Simulation summary

Within PET-OMAD-S (machine-learned potential), a B dopant on a C site (B_C) in orthorhombic Si4CGe3 (space group Pmm2, No. 25) (1 of 4 replaced) is found to have a substitution energy E_sub of -0.7 eV.